Calculated properties

(10-12) Ti3SiC2 MAX phase surface / r²SCAN / electron work function: 3.49 eV; vs experimental value: Ti3SiC2 (P63/mmc): work function 5.07 eV
(151) Mn2Fe3Al surface [Cmmm] / r²SCAN / electron work function: 4.32 eV
(103) NdCo2Ga5 surface [Immm], ISPIN = 1 / r²SCAN / electron work function: 4.22 eV
Ni5Al3 [Cmmm], (221) surface, no spin / r²SCAN / electron work function: 4.89 eV
(105) Mn5CuGa4 surface [P4/mmm] / r²SCAN / electron work function: 4.48 eV
MnFeB [C2/m], (100) surface / r²SCAN / electron work function: 3.92 eV
(110) Y3Pt surface [Pnma] / r²SCAN / electron work function: 3.34 eV
(001) MnGa2 surface [P-1] / r²SCAN / electron work function: 4.19 eV